First-principles data

At the r2SCAN + transition-state theory with a kT/h prefactor level, a Si•(O₂Si) dangling bond near the Si(110)/SiO$_{2}$ boundary (1.4 Å into the amorphous SiO2 from interface 1, total charge 0, reaction: Si-F + H2O → Si-OH + HF) (remark: one path at one site in one model; a route with other bond changes is lower; not checked against measurements) shows a log₁₀ of the forward reaction rate (s⁻¹) including zero-point energy at 125 °C of -8.5 and a log₁₀ of the forward reaction rate (s⁻¹) including zero-point energy at 400 °C of 0.5.